First-principles data

bare ruthenium(0001), (ethylcyclopentadienyl)(pyrrolyl)ruthenium adsorbed on a full inhibitor layer of butanethiol (bound by BuSH → C4H9S* + ½ H2; 5.7 per nm²), 1.57 nm² cell by rev-vdW-DF2//r²SCAN+rVV10 (remark: not checked against measurements) → energy of molecular adsorption, with negative values meaning bound -0.44 eV
a-Al2O3 with a surface OH coverage of 7.2 per nm², reaction O-H* + MoCp2H2 → O-MoH2(C5H5)* + CpH (MoCp2H2 = bis(cyclopentadienyl)dihydridomolybdenum) at a full inhibitor layer of (dimethylamino)trimethylsilane (bound by SiMe3(NMe2) + H* → SiC3H9* + C2H7N; 2.7 per nm²), less one molecule per cell,, 1.11 nm² cell, gas at 10 Pa by transition-state theory on HSE06-D3(BJ)//r²SCAN+rVV10 (remark: not checked against measurements; one patch of a glass that a learned potential made; the slab has a lower form; with estimated vibrations) → Arrhenius activation energy of the reaction from the adsorbed state at 250 °C 2.33 eV, lg(k/s⁻¹) for the reaction starting from the adsorbed state, 250 °C -10.2, log10(k_rev/s⁻¹) at 250 °C 6.5, log10 of the reaction probability at 250 °C -18.5
fluorinated β-Ga2O3 (010) surface with an F coverage of 11.6 nm⁻², ligand transfer F* + SiCl4 → Cl* + SiFCl3, which hands Cl to a top Ga atom (originally bonded to 3 F and 2 O; already with 2 Cl in place of as many F), 1.37 nm² cell by RPBE//r²SCAN+rVV10 (remark: not checked against measurements; other bonds change too; the surface is metastable, as it has a lower form) → ΔEr from isolated reactants to desorbed products -0.16 eV, final-state energy before desorption, relative to the separated reactants 0.03 eV, reaction energy of the product desorption step -0.19 eV
gas-phase reaction Ga(NMe2)3 + H2S → Ga(NMe2)2(SH) + HNMe2 by PBE0-D3(BJ) (remark: not checked against measurements; the reactants first form a complex; the barrier from the reactants' complex may be much higher) → one-step barrier height in enthalpy at 298 K with respect to the free reactants -16.1 kJ mol⁻¹, activation entropy at 298 K and 1 bar for a single step, relative to separated reactants -154 J/(mol K)
a free-standing (001) film of 4 cation layers cut from polar orthorhombic (Pca21) HfO2, polar axis c, with 2 H2O taken up on each face and 1 × (H⁺ taken off on the positive face and H⁺ added on the negative face) per 26 Å² cell by one-shot HSE06 on r²SCAN+rVV10 orbitals and geometries (remark: not checked against measurements; rough, as the bare film leaves this phase) → cumulative H2O adsorption energy per cell on the initially bare film (negative if energetically favoured) -5.019 eV
second intermediate in the aqueous cleavage of the Si-O bond of Si(NH2)(OH)2-OSiH3 (a cluster model of silicon oxynitride) by acid hydrolysis with H3O⁺, 3 further explicit waters, etchant at 1 mol/L, associative path; at this point: adduct by B3LYP-D4/C-PCM → interatomic distance r(Si-O) for the bond to the departing group 1.653 Å
gas-phase insertion Pt(MeCp)(CH3)3 + SiH2 → Pt(SiH2CH3)(MeCp)(CH3)2 by ωB97X-D3(BJ) → activation entropy ΔS‡ at 298 K and 1 bar for the singlet pathway from isolated reactants -184.6 J/(mol K), zero-point energy of the singlet transition state relative to the separated reactants 13.6 kJ mol⁻¹
isolated neutral Ar–Zn diatomic system, lowest electronic state found, relative to the separate atoms by scalar-relativistic CCSD(T) (remark: not checked against measurements) → interatomic potential energy U(r) at r = 0.2 Å 10136.3 eV, interatomic potential energy U(r) at r = 0.25 Å 6267.2 eV, interatomic potential energy U(r) at r = 0.3 Å 4032.6 eV, interatomic potential energy U(r) at r = 0.35 Å 2719.6 eV, interatomic potential energy U(r) at r = 0.4 Å 1920.3 eV, interatomic potential energy U(r) at r = 0.45 Å 1406.9 eV